Computed values

Calculations on the reaction Ru(CH2CHCHCH2)(PhEt)* → Ru(CH2CHCHCH2)* + PhEt* on Ru(0001) precovered with 7.5 NH per nm² (1.59 nm² cell, PhEt: ethylbenzene) with r2SCAN+rVV10//rev-vdW-DF2 (remark: the same calculation in rev-vdW-DF2 missed its lab check on clean surfaces' barriers; the layer has a lower arrangement that the search missed; the saddle has no imaginary mode on a rigid slab; the top lies below the separated reactants or products) yield an energy of the transition state relative to the gas-phase reactant of -2.18 eV and an energy of the transition state less that on the clean surface, both relative to the gas of 1.64 eV.